- IrRu$_{3}$Zr$_{2}$Si$_{2}$Ge (space group Amm2, No. 38): WC (remark: doubtful: it includes the strain energy of another functional's geometry) formation energy -0.74 eV/atom
- AlMnNi2C (space group P4/mmm): r²SCAN volume 11.0 Å³/atom
- COS (space group R3m), at 4.5 GPa: r2SCAN+rVV10 mean electron effective mass 1.30 m_e
- RhAuBaP$_{2}$ (space group I$\bar{4}$m2, No. 119): PET-OMat-S (machine-learned potential) lowest optical phonon at the zone centre (negative if imaginary) -40.49 cm⁻¹
- MoNaRbF$_{6}$ (space group P312, No. 149): DFT-LDA volume 17.1 Å³/atom
- OsMnBaO$_{6}$ (space group P312, No. 149), -4.5% biaxial strain parallel to (0001): r²SCAN strain normal to the (0001) plane 4.643 %
- S (sulfur) (space group I4/mmm, No. 139): r2SCAN+D3(BJ)-ATM density of states within about 0.2 eV of the Fermi level 0.316 states/eV per atom, mean Fermi velocity 9.128 10⁵ m/s
- VNbBr$_{6}$ (space group Fm$\bar{3}$m, No. 225): MS0 formation energy -0.90 eV/atom
- Cs$_{2}$MnCl$_{4}$ (cesium tetrachloromanganate(II)) (space group I4/mmm, No. 139): LMBJ (remark: not the ground state) net magnetic moment 0.71 μB/atom
- Sc2OsNi (space group P4/mmm): HSE theoretical band gap 0.00 eV
- BaAs$_{2}$O$_{6}$ (space group C2/c, No. 15), uniaxial [001] strain of +1.5%: GGA-PBEsol volume 14.2 Å³/atom
- Cu$_{2}$Ag$_{2}$Co (space group I4/mmm, No. 139), +1% biaxial strain parallel to (001): GGA-PBEsol net magnetic moment 0.29 μB/atom
- InMn$_{2}$Ta (space group P4/mmm, No. 123), non-spin-polarized: OFR2 density of states within about 0.4 eV of the Fermi level 1.507 states/eV per atom
- RhPd$_{2}$Cr (space group P4/mmm, No. 123), same cell size and shape as CrNi$_{2}$Rh: r²SCAN mean distance to the nearest neighbour 2.558 Å, mean distance from the Pd site to its 12 nearest neighbours 2.569 Å
- pseudobrookite-type TiSc$_{2}$O$_{5}$, +0.8% biaxial strain parallel to (001): r²SCAN hole mass (harmonic mean over directions) 1.438 m_e, energy relative to the unstrained cell 1.593 meV/atom, mean in-plane stress, positive in tension 2.820 GPa
- Co$_{2}$Hf$_{2}$SiGe$_{3}$ (space group Amm2, No. 38): PET-OMat-S (machine-learned potential) bulk modulus 149 GPa
- PNO$_{2}$H$_{6}$ (space group C2/m, No. 12): rev-vdW-DF2 density 1.595 g/cm³, mean distance to the nearest neighbour 1.372 Å, lattice constant b 5.303 Å, lattice constant c 4.416 Å, β of the conventional cell 100.9 °; vs observed: PNO2H6 (Cmme): density 1.634 g/cm³ (298 K)
- Ta$_{2}$PtTe$_{6}$ (space group P$\bar{1}$, No. 2): r2SCAN+rVV10 (remark: doubtful: it includes the strain energy of another functional's geometry) formation energy -0.39 eV/atom
- VTi$_{2}$ScO$_{6}$ (space group R3, No. 146): r²SCAN net magnetic moment 0.40 μB/atom
- MgLi2GeSe4 (space group I-42m): r²SCAN theoretical smallest direct gap 2.176 eV
- Pb$_{5}$Au$_{2}$ (space group R$\bar{3}$m, No. 166), 1 GPa: r2SCAN-L density of states within about 0.2 eV of the Fermi level 0.532 states/eV per atom
- Sc$_{3}$As$_{2}$Se (space group C2/c, No. 15): DFT-LDA (remark: doubtful: it includes the strain energy of another functional's geometry) energy relative to the Immm order -0.258 meV/atom
- CuV$_{5}$Si$_{2}$ (space group P$\bar{4}$m2, No. 115): PET-OMat-S (machine-learned potential) (remark: without LO-TO splitting) highest zone-center phonon frequency 369 cm-1
- CuNb$_{6}$AsP (space group P$\bar{6}$, No. 174), +1.2% biaxial strain parallel to (0001): optB88-vdW density of states within about 0.2 eV of the Fermi level 0.912 states/eV per atom